DFT results

Ga₅P₂Sb₃ (100) (Imm2, #44) (8.3 Å thick film) was studied in HLE16, where its electron affinity equals 4.53 eV.
Within r²SCAN, KAt (110) (Fm3̄m, #225) (12.7 Å thick film) is found to have an electron affinity of 1.93 eV.
Within MS-B86bl, perovskite CaPbO₃ (100) (8.9 Å thick film) is found to have an electron affinity of 4.99 eV.
A nanosheet of Ge₂BiSb₃Te₈ (Pm, #6) (1L nanosheet) was studied in r2SCAN+rVV10 (remark: doubtful), where its electron affinity equals 4.73 eV.